Computed values

Crystal, Space group, Case, Theory, Remark, Result
Zn on Ga's site with added H near the interface of Al2O3 on cation-terminated In0.5Ga0.5As(001), -, "3.4 Å beneath interface 1 in In0.5Ga0.5As, upper cation-terminated (001) In0.5Ga0.5As–Al2O3 interface", HISS, one site in one model; shallow levels aren't counted, stable charge state across the In0.5Ga0.5As band gap 0.00 e
non-attaching electron-impact ion-pair formation WOCl4(py) → WOCl3(py)⁺ + Cl⁻ in the gas phase, -, py: pyridine, PBE0-D3(BJ)//ωB97X-D3(BJ), not checked against measurements, 0 K thermochemical threshold energy 6.25 eV
Sb_Ti-doped TiO2 anatase (I41/amd) at 3.12% Ti-site occupancy (9.1×10^20 cm^-3), -, "neutral dopants on a regular lattice, r2SCAN cell of the dopant-free crystal, SOC off", LAK on r2SCAN geometries, not checked against measurements, εF − εc for the undoped host with a jellium background at matched electron concentration 0.308 eV
ScF3(100) surface at its five-coordinated site, -, "ligand transfer F* + Sn(acac)2 → acac* + SnF(acac), which hands acac to a top Sc atom (originally bonded to 5 F), surface unit cell of 1.62 nm²", ωB97M-V//r2SCAN+rVV10, r2SCAN+rVV10 missed its lab check on barriers; a higher saddle may lie on the way; a lower path may exist; the saddle covers only a later part of the step, activation energy from the initial state 0.18 eV; saddle-point energy relative to the separated reactants -1.58 eV
a 5-atom Fe cluster on bare AlN(10-10), -, lowest heaped or upright form, r2SCAN+rVV10, -, "shortest intracluster Fe–Fe distance 2.32 Å; d_min(N_surf) 1.89 Å; net atomic charge summed over the cluster, Bader method 0.49 e; net Hirshfeld spin moment of the cluster 14.7 μ_B; energy to detach the cluster from the support with its shape held frozen (positive if bound) 8.13 eV"
Cu2O, Pn-3m, "Mg on Cu's site next to Mg on Cu's site, charge +2", r²SCAN, -, net atomic charge from Bader analysis for one O atom 3.7 Å from the center of the defect -1.21 e; net atomic charge from Bader analysis for one O atom 3.8 Å from the center of the defect -1.22 e; ⟨q_Bader⟩ over 2 Cu atoms at 4.4 Å from the defect centre 0.56 e; net atomic charge from Bader analysis for one Cu atom 4.6 Å from the center of the defect 0.56 e; net atomic charge from Bader analysis for one Cu atom 4.7 Å from the center of the defect 0.57 e; net atomic charge from Bader analysis for one Cu atom 5.4 Å from the center of the defect 0.57 e
MgF2(110) slab, -, "ligand transfer F* + AlCl3 → Cl* + AlFCl2, which hands Cl to a top Mg atom (originally bonded to 5 F), surface unit cell of 1.58 nm²", r2SCAN+rVV10, not checked against measurements, adsorption energy of the unreacted molecule (negative = exothermic) -2.46 eV
gas-phase proton-transfer reaction Sn(CH3O)3(CH3) + CH3OH → Sn(CH3O)4 + CH4, -, -, ωB97M-V//ωB97X-D3(BJ), -, ΔrH(298 K) -20.7 kJ/mol; Gibbs free energy change for the reaction at 100 °C and 1 bar -13.0 kJ/mol; Gibbs free energy change for the reaction at 200 °C and 1 bar -9.7 kJ/mol; Gibbs free energy change for the reaction at 300 °C and 1 bar -6.1 kJ/mol; Gibbs free energy change for the reaction at 400 °C and 1 bar -2.3 kJ/mol
solid V(C11H21Si2)2 (C11H21Si2 has SMILES C[Si](C)(C)c1cc[c-]([Si](C)(C)C)c1), -, "molecular crystal, space group C2/c, 2 formula units per primitive cell", rev-vdW-DF2, this method missed its lab check on differences between like compounds, zero-point energy contribution to the sublimation enthalpy -3.6 kJ/mol
sinoite (disilicon dinitride oxide), -, "Ge replacing Si (Ge_{Si}), M_tot = 1 μ_B at q = -1, M_tot = 0 μ_B at q = -2", DD-r2SCAN + one-dimensional multiphonon theory with HSE06 coupling, "one charge is never the lowest (negative U); it has rearranged away from the named sites; the same atoms are lower as another defect; one vibration describes it poorly; depends on where the coupling is taken; such values missed their lab check badly, and real capture can be far faster", direct MPE electron capture cross section at room temperature (initial charge -1) 3.7e-17 cm²
cubic Y2O3, Ia-3, "Al on Y's site next to a vacancy of O, charge +1, spin 1/2, on the Y site with 6 O at a mean 2.28 Å, about C1 symmetry, nucleus: Y with 5 O at 2.21 to 2.37 Å, with the most spin", DD-PBE0 on HSE06 geometries, "hardly checked against measurements for such a metal; the orbital term is left out, and may be large; the isotropic part lacks core polarization", ⁸⁹Y isotropic hyperfine coupling constant -84.9 MHz; Y-89 axial HFCC b (A∥ = a_iso + 2b) -6.03 MHz
an O vacancy near the interface of HfO2/SiO2 on Si0.75Ge0.25(001) strained to Si, -, "1.2 Å into the amorphous SiO2 from interface 1, the upper (001) face of Si0.75Ge0.25 against SiO2, total charge 0, reaction: Si-Si + HF → Si-F + H-Si", RPBE + transition-state theory with a kT/h prefactor, one path at one site in one model; may include a change elsewhere in the stack; not checked against measurements, "lg(kf/s⁻¹), ZPE-corrected, at 125 °C -0.5; lg(kf/s⁻¹), ZPE-corrected, at 400 °C 5.2; log10 of the ZPE-corrected reverse rate constant in s⁻¹ at 125 °C -18.7; log10 of the ZPE-corrected reverse rate constant in s⁻¹ at 400 °C -5.5"
Sn at the grain boundary of a Σ5 (001) twist bicrystal of fcc Ir, -, "dopant on Ir site, 1.35 dopant atoms/nm²", PBEsol + spin-orbit coupling + Landauer transport, the same calculation in r2SCAN missed its lab check on pure metals' clean boundaries; may not be converged, increase in resistance-area product over the clean boundary 0.114 fΩ m²; Sharvin-corrected specific resistance 0.726 fΩ m²; mean electron reflectivity 58.3 %; ballistic Landauer conductance per unit area 0.8026 ×10¹⁵ S/m²
amorphous Ta2O5 with 4.7 OH per nm², -, "reaction O-Ta(NMe2)4* + H2O → O-Ta(NMe2)3(OH)* + HNMe2 (co-reactant's ligand exchange; following O-H* + Ta(NMe2)5 → O-Ta(NMe2)4* + HNMe2; the grafted Ta is bonded to one O and one OH of the surface), 1.27 nm² cell", ωB97M-V//r2SCAN+rVV10, r2SCAN+rVV10 missed its lab check on barriers; a barrierless path may exist; one patch of a glass that a learned potential made, "activation energy with respect to the adsorbed reactant 0.09 eV; ΔETS with reactants at infinite separation as reference -0.03 eV; Ea,rev (from adsorbed products) 0.88 eV"
Hf0.75Zr0.25O2 (polar orthorhombic Pca2₁) doped with Gd on 12.5% of the cation sublattice and charge-balanced by vacancies on 3.12% of O sites, -, "stress-free, Hf21Zr7Gd4O62 SQS supercell, one configuration", HSE06, not checked against measurements, lattice parameter a 5.276 Å; cell length b 5.087 Å; unit-cell parameter c 5.139 Å
methyl-terminated OSG (SiCOH) with Me/Si ≈ 0.33 (Si30C10O55H30 cell), -, "reaction Si-CH3 + CH3OH → Si-OCH3 + CH4 of one molecule with one Si-CH3 bond, for one representative 1.84 Å Si–C bond, attacked Si coordinated by 3 O and 1 C, leaving C by 3 H and 1 Si, at 109°, 111° and 112° to the breaking bond", r2SCAN on r2SCAN+rVV10 geometries, not checked against measurements; the glass is a bond-switching model, pre-reaction complex (PRC) formation energy from the free gas molecule and the empty glass host -0.11 eV
beta-Si3N4, P63/m, "Re on Si's site, charge 0, spin 1/2, about Cs symmetry", HSE06, -, combined contribution of all nitrogen atoms to the net spin magnetisation 0.25 electrons; combined contribution of all rhenium atoms to the net spin magnetisation 0.71 electrons; combined contribution of all silicon atoms to the net spin magnetisation 0.04 electrons
HfC, Fm-3m, "Mn migration by the vacancy mechanism, on C's site, paired with a vacancy of C", PBEsol on r2SCAN geometries, not checked against measurements; activation energies built on it missed their lab check, "migration energy for three-dimensional diffusion 2.38 eV; highest saddle-point energy for solute jumps, relative to the most stable solute–vacancy pair 0.30 eV"
4H-SiC, P63mc, "As on Si's site next to B on Si's site, 4H polytype, charge 0, on the Si site with 4 C at 1.88 to 1.89 Å and the Si site with 4 C at 1.89 to 1.90 Å, atom: As with 4 C at 1.93 to 1.94 Å, part of the defect", PBEsol ΔSCF on r2SCAN geometries, such values missed their lab check, ΔEB(As 3d) relative to As_Si (q = +1) -0.49 eV
surface reaction CH3CHC_ads → CH2CHC_ads + H_ads on C54-type TiSi2(131) terminated by both Si and Ti atoms (axis convention a < b < c), -, -, harmonic transition-state theory on rev-vdW-DF2, this method missed its lab check on barriers, "log10(k1/s⁻¹), forward step, T = 200 °C 10.3; log10(k1/s⁻¹), forward step, T = 300 °C 10.7; log10(k1/s⁻¹), forward step, T = 400 °C 10.9; log10(k_rev/s⁻¹) at 300 °C, per site at unit coverages 10.6"
the aqueous cleavage of the Y-O bond of Y(OH)2(H2O)-OY(OH)2(H2O) (a cluster model of Y2O3) by HF2⁻, -, "3 further explicit waters, etchant at 1 mol/L, a path on which the metal first binds the new group", ωB97M-V/SMD//B3LYP-D4, "this method missed its lab check; the metal has fewer neighbors than in many solids, so may react far more easily than its film; the metal may hold too few waters; ωB97M-V's barriers on metals are below measured ones; forms with a further bridge, which can be much lower, were left out", "largest free energy barrier at 25 °C measured from the reactants or any preceding minimum 40.1 kJ/mol; log10 k (Eyring, per bond, k in s⁻¹, 25 °C, 1 M etchant) 5.8"
Pd2Si, P-62m, "He migration by the interstitial mechanism, in the fastest direction, within the (001) plane", RPBE + harmonic transition-state theory on rescaled r2SCAN geometries and vibrations, not checked against measurements, "log10 of the diffusion coefficient in m²/s at 100 °C -29.7; log10 of the diffusion coefficient in m²/s at 400 °C -19.2; log10 of the diffusion coefficient in m²/s at 800 °C -14.4; diffusion Ea (local Arrhenius slope, 400 °C) 1.73 eV; log₁₀[D₀/(m² s⁻¹)] at 400 °C -6.3"
molybdenum (Mo), Im-3m, "random distribution of Cr on the Mo sublattice, 6.0 defects per 100 lattice sites, initialized ferromagnetically", LDA on PBEsol geometries, -, mean absolute local magnetic moment 0.00 μ_B; largest absolute magnetic moment on any atom 0.00 μ_B
fluorine at the [1-10] tilt Σ11 (332) symmetric coincidence-site-lattice grain boundary in FCC Cu, -, solute coverage of one atom per 1.20 nm², RPBE, only its sign in r2SCAN was checked against measurements, "free-surface minus interface segregation energy per solute atom (Rice-Wang, negative = embrittling), with the solute at its as-cleaved surface site -1.02 eV"